DFT results

We ran DFT-r2SCAN on Sc2NiAg (space group P4/mmm) and found that its volume-normalized absorption cross section of a small nanosphere in water (400–700 nm) is 21 μm²/μm³ and its volume-normalized absorption cross section of a small nanosphere in water (700–1350 nm) is 11 μm²/μm³.
When 6H-Ba₃Cr₂MoO₉ is calculated with r2SCAN+U, the elastic stiffness constant C11 is 254 GPa, the elastic stiffness constant C12 is 81.7 GPa, the elastic stiffness constant C13 is 75.9 GPa, the elastic stiffness constant C33 is 283 GPa and the elastic stiffness constant C44 is 78.3 GPa.
When Y₂Ir₃AuGa₄ (space group #115) is calculated with DFT-r2SCAN, the unscreened intraband plasma energy is 4.13 eV, the lowest bare plasma energy over all polarisations is 2.96 eV, the ħω of the lowest plasmon is 14.88 eV, the plasmonic FOM (−Re ε/Im ε) at 633 nm is 0.23, the absorptance averaged over the solar spectrum in the opaque limit is 39 % and the luminous transmittance T_lum for a 10 nm thin film is 28 %.
We ran DFT-r2SCAN on SrPdZnGa2 (space group I-4m2) and found that its imaginary dielectric function ε2 (interband only) at 3 eV is 7.1 and its imaginary dielectric function ε2 (interband only) at 5 eV is 5.8.
When Th₂SbN₂ (space group #139) is calculated with DFT-r2SCAN, the n(Th 6d) per atom summed over filled states is 1.9, the mean energy of the filled thorium 6d states measured from the Fermi level is -3.14 eV, the n(Th 5f) per atom summed over filled states is 0.6, the mean energy of the filled thorium 5f states measured from the Fermi level is -1.95 eV, the n(Sb 5s) per atom summed over filled states is 1.7 and the mean energy of the filled antimony 5s states measured from the Fermi level is -8.49 eV.
When LaGaN (space group #166) is calculated with DFT-r2SCAN, the CIELAB lightness L* is 69, the a* is -1, the CIE 1976 b* coordinate is -3 and the C* (CIELAB color) is 3.
When Na₃FeSn₃S₈ (space group #166) is calculated with DFT-r2SCAN, the dNN(Fe–S) is 2.50 Å, the dNN(Sn–S) is 2.60 Å and the dNN(Na–S) is 2.84 Å.
When PbCl6F2 (space group P-1) is calculated with r2SCAN+rVV10, the electron m* (∥ a) is 1.1 m0, the me* at 2° from the (010) plane normal is 2.0 m0 and the effective electron mass at 2° to the c direction is 16 m0.
When Rh₄Zn₃As (space group #123) is calculated with DFT-r2SCAN, the CIELAB lightness L* is 78, the a* is 0.00, the CIE 1976 b* coordinate is -1 and the C* (CIELAB color) is 1.
When Mg2AuGa (space group Fm-3m) is calculated with DFT-r2SCAN, the DOS at EF with SOC is 0.29 per eV per atom.
When Li₃Co₃(PO₄)₄ (space group #1) is calculated with r2SCAN+U, the m* of holes at 12° from the a-axis is 6.8 m0 and the hole mass 12° off the (010) normal is 21 m0.
When Ti₆TaIr₅ (space group #65) is calculated with DFT-r2SCAN, the density of states at the Fermi energy is 0.47 per eV per atom.
We ran DFT-r2SCAN on Sc8As3Te4Se (space group R-3m) and found that its n(Sc 3d) per atom summed over filled states is 1.9, its mean energy of the filled scandium 3d states measured from the Fermi level is -2.92 eV, its n(As 4s) per atom summed over filled states is 1.6, its mean energy of the filled arsenic 4s states measured from the Fermi level is -11.67 eV, its n(As 4p) per atom summed over filled states is 4.1 and its mean energy of the filled arsenic 4p states measured from the Fermi level is -3.57 eV.
When BaLaFe2O6 (space group P4/mmm) is calculated with r2SCAN+U, the plasma frequency ωp is 2.42 eV, the square root of the mean-square Fermi velocity is 5.23 ×10⁵ m/s, the product of electrical resistivity ρ and carrier mean free path λ is 44.3 ×10⁻¹⁶ Ω m², the minimum plasma energy ħω_p is 0.42 eV, the ωp,max is 2.95 eV and the figure of merit ρλ along the optimal transport axis is 29.9 ×10⁻¹⁶ Ω m².
When Ni₄Al (space group #87) is calculated with DFT-r2SCAN, the mean interband ε″ (800–2500 nm) is 44.
We ran DFT-r2SCAN on TaNb₂Sn (space group #40) and found that its E_form is -0.2 eV/atom.